compound, symmetry, case, functional, remark, result, measured
MoPt, Pmma, "(100)-oriented surface, slab thickness = 9.0 Å", WC, doubtful: it includes the strain energy of another functional's geometry, surface energy 2.6 J/m2, -
InNa3, I4/mmm, "(100)-oriented surface, slab thickness = 9.7 Å", DFT-LDA, doubtful: it includes the strain energy of another functional's geometry, surface energy 0.4 J/m2, -
CuFeO6Ti2, R3, "neutral point defect V_Ti (site 1 of 2), simulation box of 40 atoms", GGA-PBEsol, -, largest spin moment on one atom 3.600 μB, -
dhcp Al, P63/mmc, "(0001) surface, 4.7 Å film", GGA-PBE, -, mean distance to the nearest neighbour 2.840 Å; distance between the film's outermost nuclei 2.397 Å; shortest distance between two atoms 2.840 Å, -
MgS3Zn2, -, "slab model of the (010) surface, ~12 Å thick ({110} of the parent cubic lattice), outermost S replaced by Te", DFT-LDA, -, mean distance to the nearest neighbour 2.342 Å; height between the outermost atoms 10.83 Å; distance from a replaced site to the nearest atom of the rest of the film 2.505 Å, -
YAlO3, R-3c, "(11-20) surface, 10.5 Å film", r²SCAN, -, surface energy 1.5 J/m2, -
GePdPtSi, Pmc21, "(010)-oriented surface, slab thickness = 18.5 Å", vdW-DF-cx, -, work function 4.7 eV, -
MgO3Si, C2/m, -, GGA-PBE, -, transverse speed of sound in a polycrystal 4.961 km/s; elastic Debye temperature 750.8 K, "MgO3Si (enstatite, Pbca): Debye temperature = 734 K (298 K, from elastic constants); MgO3Si (perovskite, Pnma): transverse speed of sound = 6.69 km/s (298 K)"
InN6Y5, C2/m, -, DFT-LDA, -, hole mass (harmonic mean over directions) 0.517 m_e, -
C2SiTa, P3m1, "point defect As_C (site 3 of 6), 1 out of 18", GGA-PBE, doubtful: it includes the strain energy of another functional's geometry, substitution energy 1.7 eV, -
ordered SnS1.25Te0.25Se0.5, Cm, "neutral point defect V_S (site 4 of 4), simulation box of 24 atoms", r²SCAN+D3(BJ)-ATM, -, density of states within about 0.4 eV of the Fermi level 0.103 states/eV per atom, -
BrCdS2Sb, C2/m, "point defect Bi_Cd (next to 4 Br and 2 S), 1 out of 6", PET-OMAD-S (machine-learned potential), -, substitution energy 0.7 eV, -
hcp Cu, -, "(0001)-oriented surface, slab thickness = 19.1 Å", rSCAN, -, density of states within about 0.2 eV of the Fermi level 0.330 states/eV per atom, -
Al5Ta, P6322, "point defect Hg_Al (site 2 of 3), 10% Hg-doped", GGA-PBE, -, density of states within about 0.4 eV of the Fermi level 0.503 states/eV per atom, -
Al5B2P7, Cm, "point defect Hg_Al (site 1 of 3), 1 out of 10", RPBE, -, theoretical widest gap near the Fermi level 0.501 eV; theoretical gap between filled and empty levels 0.000 eV, -
NbRu2Ti, Fm-3m, -, GGA-PBE, doubtful: it includes the strain energy of another functional's geometry, formation energy -0.5 eV/atom, -
alpha-MoB2, P6/mmm, "neutral Mo vacancy, 24-atom cell", DFT-LDA, -, density of states within about 0.4 eV of the Fermi level 0.463 states/eV per atom, -
ordered WSe0.25Te1.75, P3m1, "point defect Sb_W (site 2 of 4), 1 out of 12", r²SCAN+rVV10, doubtful: it includes the strain energy of another functional's geometry, substitution energy 3.2 eV, -
ordered CoGe0.125Si0.875, R3, "point defect Pt_Co (site 4 of 4), 1 out of 16", GGA-PBE, -, theoretical gap between filled and empty levels 0.000 eV, -
Hf3S5Se, -, 2D sheet, GGA-PBEsol, doubtful: the cell and its end members may not have kept one structure, energy of mixing from HfS2 and HfSe2 as such sheets -1.299 meV/atom, -
ordered Mg0.5Cd0.5AlInS4, Imm2, -, r²SCAN, -, volume 21 Å³/atom, -
AlAs2Ga2Sb, P3m1, "(11-20)-oriented surface, slab thickness = 6.3 Å", PET-MAD-S 1.6 (machine-learned potential), -, surface energy 0.7 J/m2, -
FeCoP2S6, C2, -, rev-vdW-DF2, -, net magnetic moment 0.5 μB/atom, -
zincblende HgSe, -, "(110)-oriented surface, slab thickness = 20.0 Å", LAK, -, theoretical band gap 0.2 eV, bulk HgSe (F-43m): band gap = 0.0 eV (zero-gap material)